- wurtzite GaN (space group P63mc), Sc on Ga's site next to a vacancy of N, charge +2, spin 1/2, about Cs symmetry, nucleus: Ga with 4 N at 1.93 to 2.04 Å, 5.13 Å from the atom with the most spin: r2SCAN on HSE06 geometries (remark: rough, as it's sensitive to the k-mesh; the isotropic part lacks core polarization; in a test radical the isotropic part was over 25% off the all-electron value) isotropic ⁶⁹Ga hyperfine coupling a 21.2 MHz, axial ⁶⁹Ga hyperfine coupling b (A∥ = a + 2b) 1.68 MHz